DFT results

At the r2SCAN meta-GGA level, a neutral vacancy on the Y sublattice (V_Y) in magnesium yttrium platinum germanide (MgY₂Pt₃Ge₄) (space group P-4m2, no. 115) (30-atom supercell) shows a mean outward relaxation of the nearest neighbours around the defect of -0.005 Å and a largest displacement magnitude among host-lattice atoms of 0.110 Å.
According to r2SCAN meta-GGA, a neutral vacancy on the Ge sublattice (V_Ge) (site 1 of 2) in Al₂Ge₂O₇ (space group P2₁/m, no. 11) (44-atom supercell) has a mean outward relaxation of the nearest neighbours around the defect of -0.006 Å and a largest displacement magnitude among host-lattice atoms of 0.676 Å.
According to HSE06 hybrid DFT, a neutral vacancy on the S sublattice (V_S) (site 1 of 5) in Hg₂Zn₆S₅Se₃ (space group R3m, no. 160) (48-atom supercell) has a mean outward relaxation of the nearest neighbours around the defect of -0.550 Å and a largest displacement magnitude among host-lattice atoms of 0.958 Å.
At the GGA-PBEsol level, a neutral Ba vacancy (12-fold site) in Ba6RhSb2 (space group P31m) (27-atom cell) shows a mean outward relaxation of the nearest neighbours around the defect of -0.033 Å and a largest displacement magnitude among host-lattice atoms of 0.673 Å.
According to r2SCAN meta-GGA, a neutral As-on-Cu antisite defect (As_Cu) in PdCuAsO (space group P4/nmm, no. 129) (32-atom supercell) has a mean outward relaxation of the nearest neighbours around the defect of -0.158 Å and a largest displacement magnitude among host-lattice atoms of 0.244 Å.
At the r2SCAN meta-GGA level, a neutral vacancy on the Ta sublattice (V_Ta) (next to 8 Ir and 4 Ta) in Ta-Ir compound Ta₃Ir₅ (space group Cmmm, no. 65) (32-atom supercell) shows a mean outward relaxation of the nearest neighbours around the defect of -0.062 Å and a largest displacement magnitude among host-lattice atoms of 0.143 Å.
At the GGA-PBEsol level, a neutral vacancy on the Ni sublattice (V_Ni) (next to 6 Co, 3 In and 2 Sb) in cobalt nickel indium antimonide (Co₂Ni₂InSb) (space group P-6m2, no. 187) (36-atom supercell) (remark: not the ground state) shows a mean outward relaxation of the nearest neighbours around the defect of -0.030 Å and a largest displacement magnitude among host-lattice atoms of 0.280 Å.
According to r2SCAN meta-GGA, a neutral W-on-Ta antisite (site 2 of 2) in Ta2W3MoN6 (space group Cm) (36-atom cell) has a mean outward relaxation of the nearest neighbours around the defect of -0.006 Å and a largest displacement magnitude among host-lattice atoms of 0.017 Å.
At the r2SCAN meta-GGA level, a neutral Cu-on-Ni antisite defect (Cu_Ni) (5-fold site) in Ca-Ni-Cu-Ga compound Ca₂Ni₃CuGa₄ (space group P-4m2, no. 115) (30-atom supercell) shows a mean outward relaxation of the nearest neighbours around the defect of 0.035 Å and a largest displacement magnitude among host-lattice atoms of 0.257 Å.
According to r2SCAN meta-GGA, a neutral vacancy on the Te sublattice (V_Te) (next to 3 Be and 1 Zn) in beryllium mercury zinc telluride (Be₃HgZn₂Te₆) (space group P3m1, no. 156) (36-atom supercell) has a mean outward relaxation of the nearest neighbours around the defect of -0.017 Å and a largest displacement magnitude among host-lattice atoms of 1.375 Å.
At the r2SCAN meta-GGA level, a neutral vacancy on the Sr sublattice (V_Sr) (site 2 of 3) in Ba-Sr-Mg compound Ba₂Sr₈Mg (space group P4/mmm, no. 123) (33-atom supercell) shows a mean outward relaxation of the nearest neighbours around the defect of -0.009 Å and a largest displacement magnitude among host-lattice atoms of 0.182 Å.
According to GGA-PBEsol, a neutral Co-on-Ti antisite in TiCo4Al5 (space group P4/mmm) (40-atom cell) has a mean outward relaxation of the nearest neighbours around the defect of -0.040 Å and a largest displacement magnitude among host-lattice atoms of 0.063 Å.
At the r2SCAN meta-GGA level, a neutral vacancy on the Te sublattice (V_Te) (site 2 of 2) in mercury zinc telluride (HgZnTe₂) (space group C222, no. 21) (24-atom supercell) shows a mean outward relaxation of the nearest neighbours around the defect of -0.058 Å and a largest displacement magnitude among host-lattice atoms of 0.850 Å.
According to r2SCAN+rVV10, a neutral vacancy on the W sublattice (V_W) (site 3 of 3) in Ta₂W₃S₉Se (space group R3m, no. 160) (45-atom supercell) has a mean outward relaxation of the nearest neighbours around the defect of 0.045 Å and a largest displacement magnitude among host-lattice atoms of 0.353 Å.
At the r2SCAN meta-GGA level, a neutral vacancy on the Ga sublattice (V_Ga) (site 2 of 5) in InGa₅PAs₅ (space group Pm, no. 6) (24-atom supercell) shows a mean outward relaxation of the nearest neighbours around the defect of -0.121 Å and a largest displacement magnitude among host-lattice atoms of 0.209 Å.
At the r2SCAN meta-GGA level, a neutral vacancy on the Cl sublattice (V_Cl) in potassium copper bismuth chloride (KCu₂BiCl₆) (space group P-1, no. 2) (30-atom supercell) shows a mean outward relaxation of the nearest neighbours around the defect of 1.479 Å and a largest displacement magnitude among host-lattice atoms of 1.845 Å.
According to r2SCAN meta-GGA, a neutral vacancy on the Au sublattice (V_Au) in Ti-Rh-Au compound Ti₃Rh₄Au (space group R-3m, no. 166) (32-atom supercell) has a mean outward relaxation of the nearest neighbours around the defect of -0.069 Å and a largest displacement magnitude among host-lattice atoms of 0.158 Å.
At the r2SCAN meta-GGA level, a neutral vacancy on the Ni sublattice (V_Ni) in La₂Ni₂GeSi (space group P4mm, no. 99) (24-atom supercell) shows a mean outward relaxation of the nearest neighbours around the defect of 0.029 Å and a largest displacement magnitude among host-lattice atoms of 0.081 Å.
According to r2SCAN meta-GGA, a neutral Mo vacancy (8-fold site) in Nb5Mo4Cu (space group P4/mmm) (40-atom cell) has a mean outward relaxation of the nearest neighbours around the defect of -0.016 Å and a largest displacement magnitude among host-lattice atoms of 0.032 Å.
At the r2SCAN meta-GGA level, a neutral vacancy on the Sn sublattice (V_Sn) in Si₄Ge₃Sn (space group Cmm2, no. 35) (32-atom supercell) shows a mean outward relaxation of the nearest neighbours around the defect of -0.395 Å and a largest displacement magnitude among host-lattice atoms of 0.524 Å.
At the r2SCAN meta-GGA level, a neutral vacancy on the Bi sublattice (V_Bi) in bismuth gallium oxide (BiGaO₃) (space group P-1, no. 2) (30-atom supercell) shows a mean outward relaxation of the nearest neighbours around the defect of 0.147 Å and a largest displacement magnitude among host-lattice atoms of 0.255 Å.
According to r2SCAN+D3(BJ), a neutral Zr-on-Sn antisite defect (Zr_Sn) (site 1 of 2) in zirconium tantalum tin sulfide (ZrTaSn₂S₈) (space group P2/m, no. 10) (24-atom supercell) has a mean outward relaxation of the nearest neighbours around the defect of 0.011 Å and a largest displacement magnitude among host-lattice atoms of 0.014 Å.
At the HSE06 hybrid DFT level, a neutral vacancy on the Sn sublattice (V_Sn) (site 1 of 2) in hafnium zirconium tin sulfide (HfZrSn₂S₈) (space group I-4m2, no. 119) (24-atom supercell) shows a mean outward relaxation of the nearest neighbours around the defect of 0.110 Å and a largest displacement magnitude among host-lattice atoms of 0.373 Å.
According to HSE06 hybrid DFT, a neutral vacancy on the O sublattice (V_O) (site 1 of 8) in HfSn₂GeO₈ (space group Cm, no. 8) (36-atom supercell) has a mean outward relaxation of the nearest neighbours around the defect of -0.171 Å and a largest displacement magnitude among host-lattice atoms of 0.614 Å.